Calculations on an interstitial nitrogen atom adjacent to an interstitial oxygen atom (N_i–O_i) in 4H-SiC (4H stacking, Q = +2 e, electron spin 1/2, symmetry ≈ Cs) with r2SCAN on HSE06 geometries yield a total spin population on the C atoms of 0.47 electrons, a total spin population on the N atoms of 0.32 electrons, a total spin population on the O atoms of 0.01 electrons and a total spin population on the Si atoms of 0.20 electrons.

Calculations on C on Si's site next to interstitial H in alpha-quartz SiO2 (P3221) (charge 0, spin 1/2, about C1 symmetry) with DD-PBE0 on HSE06 geometries (remark: this charge is never the stable one) yield a total spin population on the C atoms of 0.69 electrons, a total spin population on the H atoms of 0.00 electrons, a total spin population on the O atoms of 0.28 electrons and a total spin population on the Si atoms of 0.02 electrons.

Calculations on carbon at a substitutional site adjacent to nitrogen at a substitutional site (CSi–NSi) in Si (q = 0, S = 1/2, approximately C_3v symmetry) with HSE (remark: sensitive to the k-mesh) yield a total spin population on the C atoms of 0.57 electrons, a total spin population on the N atoms of 0.01 electrons and a total spin population on the Si atoms of 0.42 electrons.

Calculations on a carbon atom occupying an oxygen lattice site (CO) in ferroelectric orthorhombic HfO2 (charge state +3, total spin 1/2, O site with CN = 4 (avg. O–Hf 2.18 Å), point group ≈ C1) with r2SCAN on HSE06 geometries (remark: the electron may be partly the host's own) yield a total spin population on the C atoms of 0.57 electrons, a total spin population on the Hf atoms of 0.16 electrons and a total spin population on the O atoms of 0.27 electrons.